First-principles data

## tetragonal Ti₂Mo₂CN (I4̄m2, tetragonal), (100) surface, 8.4 Å film
vdW-DF-C09 results
electronic density of states near the Fermi level (within about 0.2 eV): 0.725 states/eV per atom

## orthorhombic LiSr₂Ge₃ (Pnnm, orthorhombic), (010) surface, 11.7 Å film
r²SCAN results
electronic density of states near the Fermi level (within about 0.2 eV): 0.173 states/eV per atom

## ZrCoNiSi2 (I-4m2)
LDA results
electronic density of states near the Fermi level (within about 0.2 eV): 0.738 states/eV per atom
near-EF spin polarization: 9.50 %
maximum local spin moment: 0.288 μB

## niobium disilicide, (0001)-oriented slab, about 13 Å thick
vdW-DF2 results
electronic density of states near the Fermi level (within about 0.2 eV): 0.700 states/eV per atom

## tetragonal Si₃C₂Ge (I4̄m2, tetragonal), (100) surface, 9.8 Å film
GGA-PBEsol results
remark: doubtful: the k-mesh, or the interpolation on it, may be too coarse
electronic density of states near the Fermi level (within about 0.2 eV): 0.124 states/eV per atom

## NaGa₄, (100)-oriented slab, about 8 Å thick, with Si for the outermost Ga
GGA-PBEsol results
remark: doubtful
electronic density of states near the Fermi level (within about 0.2 eV): 0.301 states/eV per atom

## tetragonal sodium iron arsenide (P4/nmm, tetragonal), (100) surface, 3.9 Å film
LDA results
remark: doubtful
electronic density of states near the Fermi level (within about 0.2 eV): 1.276 states/eV per atom

## HfZrN2 (I41/amd), (001) surface, 6.8 Å film
vdW-DF-cx results
electronic density of states near the Fermi level (within about 0.2 eV): 0.320 states/eV per atom

## tetragonal La₂Sb (I4/mmm, tetragonal)
r²SCAN results
electronic density of states near the Fermi level (within about 0.2 eV): 1.220 states/eV per atom

## monoclinic Hf₆C₅ (C2/m, monoclinic), (110) surface, 14.1 Å film
GGA-PBE results
electronic density of states near the Fermi level (within about 0.2 eV): 0.369 states/eV per atom

## monoclinic HfTiGe₂Si₂ (C2, monoclinic), (100) surface, 4.3 Å film
GGA-PBE results
electronic density of states near the Fermi level (within about 0.2 eV): 0.653 states/eV per atom

## orthorhombic Pd₂Au (Cmcm, orthorhombic), (001) surface, 5.9 Å film
revPBE results
electronic density of states near the Fermi level (within about 0.2 eV): 1.231 states/eV per atom

## PtAl, (001)-oriented slab, about 7 Å thick, with Ge for the outermost Al
LDA (VWN) results
electronic density of states near the Fermi level (within about 0.2 eV): 0.383 states/eV per atom

## Nb2VSn (Ama2), (010) surface, 3.7 Å film
GGA-PBE results
electronic density of states near the Fermi level (within about 0.2 eV): 1.155 states/eV per atom

## PtIn2 (Fm-3m), (111) surface, 14.9 Å film
GGA-PBEsol results
electronic density of states near the Fermi level (within about 0.2 eV): 0.386 states/eV per atom

## trigonal MnFeNi (P3m1, trigonal), (112̄0) surface, 4.9 Å film
vdW-DF-C09 results
remark: doubtful
electronic density of states near the Fermi level (within about 0.2 eV): 1.723 states/eV per atom

## monoclinic HfZrS₂Te₂ (Pm, monoclinic)
LDA results
electronic density of states near the Fermi level (within about 0.2 eV): 0.224 states/eV per atom

## rhombohedral Li₃ZnSn (R3m, rhombohedral), (112̄0) surface, 4.6 Å film
GGA-PBE results
electronic density of states near the Fermi level (within about 0.2 eV): 0.260 states/eV per atom

## face-centered cubic gold, (111) surface, 18.8 Å film
PBE+D3(BJ) results
electronic density of states near the Fermi level (within about 0.2 eV): 0.290 states/eV per atom

## RuCoGeSi, (100) film, about 14 Å thick (on the ordered crystal's own axes), with Pb for the outermost Ge
r²SCAN results
electronic density of states near the Fermi level (within about 0.2 eV): 0.469 states/eV per atom
near-EF spin polarization: -5.30 %
maximum local spin moment: 1.005 μB

## orthorhombic VTiSi₂ (Cmmm, orthorhombic), (010) surface, 8.4 Å film
LDA results
remark: doubtful: the k-mesh, or the interpolation on it, may be too coarse
electronic density of states near the Fermi level (within about 0.2 eV): 0.804 states/eV per atom

## marcasite-type cobalt ditelluride, (010) surface, 6.3 Å film
GGA-PBEsol results
remark: doubtful
electronic density of states near the Fermi level (within about 0.2 eV): 0.565 states/eV per atom
near-EF spin polarization: -38.75 %
maximum local spin moment: 0.758 μB

## nickel germanide, (010)-oriented slab, about 10 Å thick
LDA results
electronic density of states near the Fermi level (within about 0.2 eV): 0.409 states/eV per atom

## monoclinic Ni₂GeSi (P2₁/m, monoclinic), (010) surface, 5.0 Å film
GGA-PBE results
electronic density of states near the Fermi level (within about 0.2 eV): 0.507 states/eV per atom